Calculated properties

r2SCAN predicts that chalcopyrite BeCN₂ has a max. k_t² of 0.3 %, a highest longitudinal piezoelectric charge constant of 0.5 pC/N, a largest e_33 over all crystal orientations of 0.41 C m⁻², a largest g_33 over all crystal orientations of 8.3 mV m/N, a hydrostatic piezoelectric charge coefficient of 0.0 pC/N and a highest piezoelectric charge constant in shear of 1.2 pC/N.